ordered Hf<sub>0.5</sub>Ti<sub>0.5</sub>Si (Cmmm), 5 GPa
functional: DFT (PBEsol)
lattice parameter a: 3.707 Å
cell parameter along the b axis: 4.307 Å
lattice constant c: 7.537 Å
ρ<sub>calc</sub>: 7.798 g/cc
average nearest-neighbour interatomic distance: 2.609 Å
shortest Si–neighbor distance in the first coordination shell: 2.575 Å

LiFeS2O8 (C2/m)
functional: DFT (PBEsol)
ΔH<sub>f</sub>: -1.6 eV/atom

Sc4InN5 (Immm), +1.6% biaxial strain in the (010) plane
functional: DFT (PBE)
V/N: 12 Å³ per atom

Ge5Si2C (P3m1), -3% uniaxial strain along [11-20]
functional: DFT-LDA
V/N: 18 Å³ per atom

Ni<sub>2</sub>AlAsO<sub>6</sub> (Cmcm)
functional: PBE+U
largest on-site spin moment: 1.800 μ_B

CuO (R-3m), on the lattice of NiO
functional: SevenNet-0 (machine-learned potential)
highest Gamma-point phonon wavenumber of the calculated cell: 313.0 cm-1

PbZrO3 (P4mm), -1% biaxial strain in the (001) plane
functional: PET-MAD-S 1.6 (machine-learned potential)
total energy per atom referenced to zero strain: 2.065 meV per atom
average of the two in-plane principal stresses (tension taken as positive): -2.281 GPa

Co<sub>3</sub>Sn<sub>2</sub>Se<sub>2</sub> (R-3m)
functional: DFT (PBE)
total magnetic moment per atom: 0.1 μB per atom

Sc2InGaN4 (Pmm2), +1% biaxial strain in the (001) plane, other dimensions held
functional: DFT-LDA
reciprocal of the direction-averaged inverse hole effective mass: 0.603 m_0

ordered Sc<sub>0.5</sub>Al<sub>0.5</sub>N (R-3m)
functional: revPBE
ΔH<sub>f</sub>: -1.5 eV/atom

MoGe (P2<sub>1</sub>3), at the lattice parameters of RuGe
functional: PET-OMat-S (machine-learned potential)
remark: without LO-TO splitting
highest-frequency Γ mode without LO–TO splitting: 330 cm-1

VNbS<sub>4</sub> (P-6m2), -2.4% (0001) biaxial strain
functional: optB86b-vdW
total magnetic moment per atom: 0.2 μB per atom

Hf<sub>2</sub>ZrSiO<sub>8</sub> (I-4m2)
functional: DFT (PBE)
electron effective mass: 0.59 m_0

KNaGeAs<sub>2</sub> (Ima2)
functional: DFT (PBE)
reciprocal of the direction-averaged inverse hole effective mass: 1.403 m_0

InB2N2Sb (Cm)
functional: DFT (PBEsol)
V/N: 16 Å³ per atom

Y<sub>5</sub>Ni<sub>2</sub>Bi (I4/mcm), +2.4% (001) biaxial strain
functional: PET-OMAD-S (machine-learned potential)
total energy per atom referenced to zero strain: 4.374 meV per atom
average of the two in-plane principal stresses (tension taken as positive): 1.429 GPa